Au(111) (Fm-3m) on a La2O2Se(01-11) (P-3m1) substrate | r2SCAN+rVV10 | minimum interfacial distance 2.53 Å | interface dipole Δ 1.60 eV
In0.5Ga0.5As–In0.9375Ga0.0625P heterointerface, (001) orientation, at the in-plane lattice constant of InP | HSE06 + SOC | conduction band offset Ec(In0.9375Ga0.0625P) − Ec(In0.5Ga0.5As) 0.296 eV | valence band offset Ev(In0.5Ga0.5As) − Ev(In0.9375Ga0.0625P) 0.417 eV | calculated bandgap of In0.5Ga0.5As 0.652 eV | calculated bandgap of In0.9375Ga0.0625P 1.36 eV
KMnF3(100) (Pm-3m) on a CsPbBr3(010) (Pnma) substrate | r2SCAN+rVV10 | work of separation 0.664 J m⁻² | minimum interfacial distance 2.69 Å | interface dipole Δ -0.921 eV
SrHBr(001) (P4/nmm) covered by Al(100) (Fm-3m) | r2SCAN+rVV10 with HSE06 band edges (remark: this method failed a lab check: a barrier's change between two metals on one substrate) | n-type Schottky barrier height 2.03 eV | p-type Schottky barrier height 2.75 eV
P-3m1 MgCl2(0001) on R-3m Ge4As2Te7(0001), fit 2 | r2SCAN+rVV10 | work of separation 0.180 J m⁻² | minimum interfacial distance 3.71 Å | interface dipole Δ -0.0865 eV
In0.3125Ga0.6875P/ZnSe on Ge(110) | HSE06 + SOC | valence band offset Ev(In0.3125Ga0.6875P) − Ev(ZnSe) 0.501 eV | calculated bandgap of In0.3125Ga0.6875P 1.93 eV | calculated bandgap of ZnSe 2.32 eV
DyScRu4Si2C2 (space group Amm2), partner: Cu(001) | r2SCAN+rVV10 | r2SCAN+rVV10 work of adhesion Wad with Cu(001) 3.74 J m⁻²
SrF2(110) (Fm-3m) on a Ca2SnO4(010) (Pbam) substrate | r2SCAN+rVV10 | work of separation 1.31 J m⁻² | minimum interfacial distance 2.34 Å | interface dipole Δ -0.0117 eV